Simulation summary

When Li2InScSSe3 in P1 is calculated with TASK, the calculated smallest direct gap is 3.386 eV.
We ran revTPSS on TiMo2Si2C5 in P3m1 and found that its density of states within about 0.2 eV of the Fermi level is 0.433 states/eV per atom.
We ran SevenNet-l3i5 (machine-learned potential) on nickel copper phosphide (Ni5CuP) in P4/mmm and found that its shear modulus (Hill average) is 62.07 GPa, its Young's modulus (Hill average) is 167.3 GPa, its elastic constant C11 is 244.2 GPa, its elastic constant C12 is 135.4 GPa, its elastic constant C13 is 161.7 GPa and its elastic constant C33 is 240.5 GPa.
When BaCa2Zn2MgCd in R3m is calculated with SG4, the formation energy is -0.10 eV/atom.
When BTe in P-3m1 (on the lattice of BSe) is calculated with r2SCAN+D3(BJ), the reflectance at 589 nm is 30.10 %, the refractive index at 589 nm is 3.431, the extinction coefficient at 589 nm is 0.003, the refractive index at 193 nm is 2.127 and the extinction coefficient at 193 nm is 2.896.
When magnesium zinc oxide (MgZn3O4) in Pm (uniaxially strained by -0.75% along [001]) is calculated with rigid-ion Morse (force field), the volume is 11.7 Å³/atom.
We ran hybrid DFT (HSE06) on intermetallic Au3Ni4In2 in C2/m ((001) in-plane biaxial strain of -2%) and found that its density of states within about 0.2 eV of the Fermi level is 0.274 states/eV per atom, its energy relative to the unstrained cell is 10.31 meV/atom and its mean in-plane stress, positive in tension is -5.582 GPa.
When intermetallic FeW3 in Fm-3m is calculated with DFT (PBEsol), the density of states within about 0.2 eV of the Fermi level is 0.597 states/eV per atom, the mean Fermi velocity is 3.166 10⁵ m/s, the spin polarisation near the Fermi level is 23.61 % and the largest spin moment on one atom is 1.840 μB.